Simulation summary

BiCs2Na2SbTl2 (Pm) by r2SCAN meta-GGA => hole effective mass mh* harmonically averaged over directions 0.437 m_e, mixing energy relative to CsNaTlBi and CsNaTlSb in the R3m structure 0.417 meV/atom